First-principles data

Within r²SCAN with a full core hole, an O atom (neighbours Ga at 1.94 Å (which has 4 O), Zn at 2.05 Å (4 O), Zn at 2.09 Å (5 O), Zn at 2.10 Å (5 O)) in gallium zinc oxide (amorphous, 1 Ga per 1 Zn) (defect-free, melt-quenched sample 1, broadened by 1 eV, energy scale aligned to the experimental peak of ZnO) (remark: such values missed their lab check; a learned potential made the glass) is found to have an O K-edge absorption threshold (taken at a cross-section of 0.25 Mb) of 531.76 eV, a center of gravity of the O K-edge absorption from 528 to 548 eV of 538.42 eV, a position of the 1st of 4 absorption peaks at the O K edge of 532.8 eV, a hν at the 2nd of 4 O K-edge absorption maxima of 536.9 eV, an O K-edge XANES peak position (peak 3 of 4) of 540.2 eV and an O K-edge XAS peak position (4th of 4 peaks) of 542.8 eV. An O atom (neighbours Ga at 1.84 Å (which has 4 O), Ga at 1.88 Å (5 O), Ga at 1.93 Å (5 O)) in gallium zinc oxide (amorphous, 5 Ga per 1 Zn) (defect-free, melt-quenched sample 8, broadened by 1 eV, energy scale aligned to the experimental peak of ZnO) was studied in LAK with a full core hole on r²SCAN geometries (remark: such values missed their lab check; a learned potential made the glass), where its O K-edge absorption threshold (taken at a cross-section of 0.25 Mb) equals 532.87 eV, its center of gravity of the O K-edge absorption from 528 to 548 eV equals 538.95 eV, its position of the 1st of 2 absorption peaks at the O K edge equals 535.0 eV and its hν at the 2nd of 2 O K-edge absorption maxima equals 538.1 eV. An O atom (neighbours Ga at 1.92 Å (which has 4 O), In at 2.05 Å (5 O), In at 2.14 Å (6 O)) in indium gallium oxide (amorphous, 1 In per 2 Ga) (defect-free, melt-quenched sample 2, broadened by 1 eV, energy scale aligned to the experimental peak of ZnO) was studied in r²SCAN with a full core hole (remark: such values missed their lab check; a learned potential made the glass), where its O K-edge absorption threshold (taken at a cross-section of 0.25 Mb) equals 531.37 eV, its center of gravity of the O K-edge absorption from 528 to 548 eV equals 538.64 eV, its position of the 1st of 3 absorption peaks at the O K edge equals 534.1 eV, its hν at the 2nd of 3 O K-edge absorption maxima equals 539.3 eV and its O K-edge XANES peak position (peak 3 of 3) equals 544.6 eV. An O atom (neighbours Ga at 1.79 Å (which has 4 O), Zn at 1.90 Å (4 O), In at 2.15 Å (6 O)) in amorphous InGaZnO4 generated with a cooling rate of 3 K/ps (defect-free, melt-quenched sample 5, broadened by 1 eV, energy scale aligned to the experimental peak of ZnO) was studied in LAK with a full core hole on r²SCAN geometries (remark: such values missed their lab check; a learned potential made the glass), where its O K-edge absorption threshold (taken at a cross-section of 0.25 Mb) equals 532.13 eV, its center of gravity of the O K-edge absorption from 528 to 548 eV equals 538.23 eV, its position of the 1st of 2 absorption peaks at the O K edge equals 534.7 eV and its hν at the 2nd of 2 O K-edge absorption maxima equals 537.1 eV. Within r²SCAN with a full core hole, the O atom (of those within 4 Å) whose 1s level changes most at an O vacancy (charge +2) in amorphous In-Zn oxide (In:Zn = 1:2) (remark: such values missed their lab check; a learned potential made the glass; some sites aren't minima in HSE06; some sites include a lasting rearrangement of the glass) is found to have an average O K-edge XAS onset for the 10 atoms with 1 In and 3 Zn nearest neighbors (σ_abs = 0.25 Mb, 1 eV broadening, calibrated against the measured peak of ZnO) of 531.64 eV, a 5-site average of the K-shell photoabsorption threshold Eth of O in 4-fold Zn coordination (0.25 Mb crossing, 1 eV smearing, calibrated to the experimental ZnO peak position) of 531.78 eV, a site-averaged O K-edge XANES centroid (31 sites, range 528–548 eV, broadening 1 eV, aligned to the experimental ZnO peak) of 538.37 eV, an O K-edge absorption centroid (528–548 eV, 1 eV broadening, calibrated to the measured ZnO peak, minimum over 31 sites) of 537.67 eV, a highest O K-edge XAS centroid among 31 sites (528–548 eV window, 1 eV broadening, aligned to the experimental peak of ZnO) of 538.89 eV and a 1σ spread of the O K-edge absorption centroid over 31 sites of 0.23 eV. Within r²SCAN with half a core hole, an O atom (neighbours Ga at 1.83 Å (which has 4 O), In at 2.12 Å (4 O), In at 2.13 Å (4 O); 2.69 Å from the defect) at an O vacancy (charge 0; the missing O was bonded to 3 In; nearest metals In at 1.4 Å, In at 2.1 Å, In at 2.2 Å, Ga at 3.1 Å and Zn at 3.3 Å) in amorphous In-Ga-Zn-O (In:Ga:Zn = 2:3:1) (broadening = 1 eV, energy calibrated to expt. ZnO peak) (remark: such values missed their lab check; a learned potential made the glass) is found to have an O K-edge absorption threshold (taken at a cross-section of 0.25 Mb) of 531.01 eV, a center of gravity of the O K-edge absorption from 528 to 548 eV of 538.51 eV, a position of the 1st of 2 absorption peaks at the O K edge of 531.8 eV and a hν at the 2nd of 2 O K-edge absorption maxima of 536.3 eV. An O atom (neighbours Ga at 1.85 Å (which has 4 O), Zn at 1.95 Å (4 O), Zn at 1.98 Å (4 O), Zn at 2.29 Å (5 O)) in gallium zinc oxide (amorphous, 1 Ga per 5 Zn) (defect-free, melt-quenched sample 6, broadened by 1 eV, energy scale aligned to the experimental peak of ZnO) was studied in LAK with a full core hole on r²SCAN geometries (remark: such values missed their lab check; a learned potential made the glass), where its O K-edge absorption threshold (taken at a cross-section of 0.25 Mb) equals 532.46 eV, its center of gravity of the O K-edge absorption from 528 to 548 eV equals 538.43 eV, its position of the 1st of 3 absorption peaks at the O K edge equals 535.3 eV, its hν at the 2nd of 3 O K-edge absorption maxima equals 537.6 eV and its O K-edge XANES peak position (peak 3 of 3) equals 542.5 eV. Within r²SCAN with a full core hole, a hydroxyl's O at interstitial H (charge +1) in amorphous In-Zn oxide (In:Zn = 5:1) (remark: such values missed their lab check; a learned potential made the glass; some sites include a lasting rearrangement of the glass) is found to have a mean of 28 site-resolved O K-edge NEXAFS onsets (threshold of 0.25 Mb, spectra broadened by 1 eV and calibrated to the experimental peak of ZnO) of 533.17 eV, a minimum O K-edge absorption onset over 28 sites (cross-section threshold 0.25 Mb, 1 eV broadening, calibrated to the measured ZnO peak) of 532.69 eV, a maximum O K-edge absorption onset over 28 sites (cross-section threshold 0.25 Mb, 1 eV broadening, calibrated to the measured ZnO peak) of 533.73 eV, a 1σ spread in the O K-edge onset energy across 28 sites of 0.26 eV, an average O K-edge XAS onset for the 6 atoms with 2 In and 1 Zn nearest neighbors (σ_abs = 0.25 Mb, 1 eV broadening, calibrated against the measured peak of ZnO) of 533.28 eV and a 17-site average of the K-shell photoabsorption threshold Eth of O in 3-fold In coordination (0.25 Mb crossing, 1 eV smearing, calibrated to the experimental ZnO peak position) of 533.15 eV. An O atom (of a hydroxyl; neighbours In at 2.23 Å (which has 5 O), In at 2.25 Å (5 O), In at 2.29 Å (6 O); H at 0.993 Å; 0.99 Å from the defect) at interstitial H (charge +1; as a hydroxyl; nearest metals Zn at 2.3 Å, In at 2.6 Å, In at 2.7 Å, In at 2.8 Å and In at 3.0 Å) in indium zinc oxide (amorphous, 2 In per 1 Zn) (broadening = 1 eV, energy calibrated to expt. ZnO peak) was studied in LAK with a full core hole on r²SCAN geometries (remark: such values missed their lab check; a learned potential made the glass), where its O K-edge absorption threshold (taken at a cross-section of 0.25 Mb) equals 533.44 eV, its center of gravity of the O K-edge absorption from 528 to 548 eV equals 539.47 eV, its position of the 1st of 2 absorption peaks at the O K edge equals 536.2 eV and its hν at the 2nd of 2 O K-edge absorption maxima equals 539.3 eV.